According to PBEsol, a (1 0 1) slab of Au₅Ag₄Ge (gold silver germanide) [P4/mmm, No. 123] (11.4-Å-thick slab) has a near-Fermi-level density of states (DOS, window half-width ≈ 0.2 eV) of 0.320 states/eV per atom.
At the r2SCAN level, Cd₅HgS₄Se₂ [P3m1, No. 156] shows a lattice parameter a of 4.228 angstrom and a c-axis lattice parameter of 20.65 angstrom.
According to PBEsol, Na substituting for In in wurtzite InN [P63mc] (1 in 24) (remark: doubtful: the moment doesn't fit the electron count, so bands are partly filled on this k-mesh) has a calculated ε(lowest unoccupied) − ε(highest occupied) of 0.000 eV.
At the PBEsol level, a neutral vacant Hf site (Va_Hf) in Hf₆N₂O [P3̄1m, No. 162] (supercell of 27 atoms) shows a near-Fermi-level density of states (DOS, window half-width ≈ 0.4 eV) of 0.647 states/eV per atom.
According to r2SCAN, SrCaZn₂O₄ (strontium calcium zinc oxide) [Pmn2₁, No. 31] has a calculated Eg of 2.77 eV.
At the RS-DDH level, As substituting for P in Zn4P6N12S [I-43m] (1 in 12) shows a calculated largest gap near EF of 6.267 eV and a calculated ε(lowest unoccupied) − ε(highest occupied) of 6.267 eV.
At the PBEsol level, Ru₂Rh₂NiAl₅ intermetallic [P4mm, No. 99] shows a C33 of 361.0 GPa, a C44 of 120.5 GPa, a polycrystalline Poisson's ratio ν (Hill average) of 0.263, an aggregate compressional wave velocity VP of 6.813 km s⁻¹, a polycrystalline shear wave velocity of 3.861 km s⁻¹ and a Debye temperature from elastic constants of 545.3 K.
At the r2SCAN level, a (1 0 0) slab of SrRuNiSi₂ (strontium ruthenium nickel silicide) [I4̄m2, No. 119] (4.0-Å-thick slab) shows a mean nearest-neighbor separation of 2.407 angstrom, an extent of the slab's atomic coordinates along the surface normal of 2.260 angstrom and a minimum atomic pair distance r_min of 2.208 angstrom.
At the HSE06 level, a (101̄0) slab of Nb₄W₃Mo₂ intermetallic [P3̄m1, No. 164] (7.8-Å-thick slab) shows a calculated Eg of 0.00 eV.
According to r2SCAN, W₉Sn₂Pt₁₆ intermetallic [C2, No. 5] (dopants on mutually distant sites) has a shortest Sn···Sn pair distance d_min of 4.794 angstrom.
According to r2SCAN, Sn substituting for Bi in Ca2BiSbO6 [R3] (1 in 4) has a lattice parameter a of 5.721 angstrom, a c-axis lattice parameter of 14.85 angstrom, an average distance from the dopant site to its 6 nearest neighbors of 2.296 angstrom and a relative change in volume per atom of -1.279 %.
According to PBE0, a neutral vacant Te site (Va_Te) (next to 1 Mg and 3 Zn) in MgS₃Te₂Zn₄ [Cm, No. 8] (supercell of 30 atoms) has a calculated largest gap near EF of 2.248 eV and a calculated ε(lowest unoccupied) − ε(highest occupied) of 2.248 eV.